Simulation summary

crystal & space group & system & functional & remark & result \\
\hline
amorphous In-Ga-Zn oxide (In:Ga:Zn = 10:1:1) & - & O atom (neighbours In at 2.08 Å (which has 5 O), In at 2.22 Å (5 O), In at 2.25 Å (5 O), In at 2.36 Å (6 O)), defect-free, quenched sample 5, 1 eV broadening, energy scale calibrated to ZnO's measured peak & r2SCAN with half a core hole & not checked against measurements; a learned potential made the glass & absolute height of the 1st of 3 peaks in the oxygen K-edge absorption spectrum 1.43 Mb; peak absorption cross section at the oxygen K edge (2nd peak out of 3) 0.92 Mb; O K-edge XAS peak height (absolute cross section, 3rd of 3 peaks) 0.76 Mb \\
fluorinated β-Ga2O3(010) with 11.6 F/nm² & - & ligand transfer F* + CH3COCl → Cl* + CH3COF, which hands Cl to a top Ga atom (originally bonded to 3 F and 2 O), surface unit cell of 1.37 nm² & r2SCAN+rVV10 & the surface is metastable, as it has a lower form & ZPE correction to E_ads before reaction 0.05 eV \\
clean (110) surface of molybdenum & - & C atom (bonded to O and Cr, and to 3 Mo of the surface; one of 3 alike) of intact adsorbed Cr(CO)6, 0.89 nm⁻² coverage & r2SCAN ΔSCF on r2SCAN+rVV10 geometries & not checked against measurements & C 1s CLS with the bare substrate's work function added, vs. gaseous Cr(CO)6 (C site bonded to O and Cr) -4.37 eV; initial-state part of the C 1s shift (relative to C bonded to O and Cr in gaseous Cr(CO)6, after adding the adsorbate-free surface's work function) -0.75 eV; final-state (screening) part of the C 1s shift (relative to C bonded to O and Cr in gaseous Cr(CO)6, after adding the adsorbate-free surface's work function) -3.62 eV \\
gas-phase ion-pair formation e⁻ + La(vinyl)3 → La(vinyl)2⁺ + C2H3⁻ + e⁻ & - & - & PBE0-D3(BJ)//ωB97X-D3(BJ) & not checked against measurements & thermochemical threshold at 0 K 7.47 eV \\
α-Al2O3 & R-3c & C on Al's site next to Y on Al's site, charge 0, spin 1/2, about C1 symmetry, nucleus: O with 1 C at 1.38 Å, 2 Al at 1.94 to 2.17 Å and 1 Y at 2.29 Å, 1.38 Å from the atom with the most spin & r2SCAN on HSE06 geometries & in a test radical the isotropic part was over 25% off the all-electron value & ¹⁷O hyperfine coupling (Axx + Ayy + Azz)/3 -22.8 MHz; anisotropic ¹⁷O hyperfine coupling constant b (A∥ = a + 2b) -14.8 MHz \\
NMe3 adsorbed on Si(111), with one H on each top Si atom & - & molecular adsorbate, areal density 0.87 nm⁻² & ωB97M-V//r2SCAN+rVV10 & not checked against measurements & adsorbate binding energy Eb (more negative = stronger binding) -0.38 eV \\
adsorbed WF6 on tetragonal WSi2(112) (Si termination, 6.4 Cl/nm² preadsorbed) & - & 1.24 nm² surface supercell & r2SCAN+rVV10//rev-vdW-DF2 & the same calculation in rev-vdW-DF2 missed its lab check on clean surfaces; the surface itself rearranges; the layer has a lower arrangement that the search missed; may include a further rebuilding of the surface & adsorption energy ΔE_ads (exothermic negative) -0.35 eV \\
bare m-ZrO2(001) surface & - & ordered monolayer of the thiol C8H18S (R-SH → RS* + H*, R = octyl, H* on a surface anion) & BEEF-vdW on rev-vdW-DF2 geometries & this kind of calculation missed its lab check; at one density or more, includes a rearrangement of the surface & coverage Γ with the lowest energy per adsorbed molecule (2.48 or 3.73) 2.48 molecules/nm² \\
ordered Hf0.5Zr0.5O2 & Pc & S dopant on an O site, polar orthorhombic phase, alternating Hf/Zr (001) layers, charge state +3, S = 1/2, O site coordinated by 2 Hf and 1 Zr (average distance 2.11 Å), approximately C1 symmetry & DD-PBE0 on HSE06 geometries & this charge is never the stable one & total hafnium spin population 0.09 electrons; total oxygen spin population 0.46 electrons; total sulfur spin population 0.44 electrons; total zirconium spin population 0.02 electrons \\
gaseous Rh(EtCp)(CO)2 & - & name: dicarbonyl(ethylcyclopentadienyl)rhodium & G0W0@ωB97X-D3(BJ)//ωB97X-D3(BJ) & not checked against measurements & ionization energy of occupied level 19, counted from the highest, degenerate levels grouped 18.3 eV; ionization energy of occupied level 20, counted from the highest, degenerate levels grouped 18.5 eV; ionization energy of occupied level 21, counted from the highest, degenerate levels grouped 18.7 eV; ionization energy of occupied level 22, counted from the highest, degenerate levels grouped 20.6 eV; ionization energy of occupied level 23, counted from the highest, degenerate levels grouped 22.7 eV; ionization energy of occupied level 24, counted from the highest, degenerate levels grouped 24.9 eV \\
gas-phase dissociation Zr(NCO)(NMe2)3 → Zr(NCO)(NMe2)2 + NMe2 & - & - & B2GP-PLYP-D3(BJ)//ωB97X-D3(BJ) & not checked against measurements & bond cleavage energy at 0 K 3.97 eV \\
amorphous gallium zinc oxide with an atomic Ga:Zn ratio of 5:1 & - & Ga atom (bonded to 5 O; to 4 O without the defect; 3.47 Å from the defect) at an O vacancy (charge +2; the missing O was bonded to 3 Ga and 1 Zn; nearest metals Ga at 1.9 Å, Ga at 2.3 Å, Zn at 2.5 Å, Ga at 2.8 Å and Ga at 3.0 Å) & LAK on r2SCAN geometries & such values missed their lab check; a learned potential made the glass; includes a lasting rearrangement of the glass & C_Q(⁷¹Ga) -8.7 MHz \\
diffusion of the interstitial H along the coincidence interface of C54 TiSi2(001) with bcc Ta(110) & - & matched at 6:15 surface cells, rotated by 10.7°, Ta strained by 1.6% and 0.2%, with a the shortest axis and c the longest & RPBE & the same calculation in r2SCAN missed its lab check; an idealized interface & segregation energy relative to the same defect in bulk TiSi2 (negative = favourable) -0.88 eV \\
P-doped amorphous SiO2 (PSG) with eight Si atoms for every P atom (simulation cell Si32P4O74) & - & reaction P-O + CH3OH → P-OCH3 + H-O of one molecule with one P-O bond, before any molecule comes, for a single 1.59 Å bond picked because its product lies low, with 4 O on the attacked P and 2 P on the leaving O at 132° to the bond & r2SCAN+rVV10 & the glass is a bond-switching model & net Bader charge of the phosphorus atom under attack 3.75 e; net Bader charge on the departing O -1.55 e \\
Rh(acac)(CO) + H2S → RhH(acac)(SH)(CO) (gas-phase oxidative addition) & - & acac: acetylacetonate & transition-state theory with Eckart tunneling on PW6B95-D3(BJ)//ωB97X-D3(BJ) & the same calculation in ωB97M-V missed its lab check on rates; in ωB97M-V at 300 °C it's limited by collisions, so only an upper bound; overstated, as the saddle lies below the reactants; may be far slower at low pressure & log10 k_HPL at 100 °C (k in cm³/molecule/s) -9.4; log10 k_HPL at 200 °C (k in cm³/molecule/s) -9.3; log10 k_HPL at 300 °C (k in cm³/molecule/s) -9.3; log10 k_HPL at 400 °C (k in cm³/molecule/s) -9.3 \\
α-cristobalite SiO2 (101) with a trimethylsiloxy grafting density of 2.4 nm⁻² and a surface OH density of 2.4 nm⁻² & - & C atom (in a molecule with no bond to the surface; bonded to 2 H, N and C) of intact adsorbed BuNH2, 0.61 nm⁻² coverage & PBEsol ΔSCF on r2SCAN+rVV10 geometries & not checked against measurements; one of several forms of this termination & core-level C 1s binding-energy shift (relative to C bonded to 2 H, N and C in gaseous BuNH2) -0.80 eV \\